Calculated properties

compound & symmetry & system & method & formation energy [eV per atom] \\
\hline
CuTiO5Te & No. 2 & - & r²SCAN+rVV10 & -1.82 \\
SnZr2MgO6 & No. 2 & - & r²SCAN+rVV10 & -3.11 \\
SnTeO4 & No. 5 & - & r²SCAN+rVV10 & -1.44 \\
Mo4Fe4MnMg3O16 & No. 12 & - & r²SCAN+U & -2.10 \\
AlCu3As2 & No. 194 & - & r²SCAN+rVV10 & 0.04 \\
Ti2SeS2 & No. 4 & - & r²SCAN+rVV10 & -1.58 \\
ZrWO4 & C2/m & - & DFT (r2SCAN) & -2.76 \\
Pd4Fe12N3 & No. 229 & - & DFT (r2SCAN) & -0.10 \\
GaMg2LaO5 & No. 63 & - & DFT (r2SCAN) & -2.82 \\
LiBC7 & No. 62 & - & BEEF-vdW & -0.07 \\
double perovskite ScBa2SbO6 & - & - & DFT (r2SCAN) & -2.95 \\
CuMn & No. 129 & - & DFT (r2SCAN) & -0.06 \\
TiSbO2 & C2/c & - & r²SCAN+U+rVV10 & -2.43 \\
SnSc2O5 & No. 2 & - & r²SCAN+rVV10 & -3.14 \\
Au5Se2 & P21/m & no spin & r²SCAN+rVV10 & 0.02 \\
NaSrCd2GeBi & No. 156 & - & r²SCAN+rVV10 & -0.46 \\
Ta4CuC & C2/m & - & DFT (r2SCAN) & -0.28 \\
YSr4CsAs4 & No. 10 & - & DFT (r2SCAN) & -1.24 \\
WTa2FeO6F6 & No. 148 & - & r²SCAN+U+rVV10 & -2.93 \\
LaYTiO5 & P21/c & - & DFT (r2SCAN) & -3.68 \\
Fe2IrBe & P42/mmc & - & DFT (r2SCAN) & -0.22 \\
SnMgLu2O6 & No. 14 & - & DFT (r2SCAN) & -3.07 \\
CaCeBiAuO6 & Pm & - & DFT (r2SCAN) & -2.14 \\
Ge2SiS6 & Ibam & - & r²SCAN+rVV10 & -0.48 \\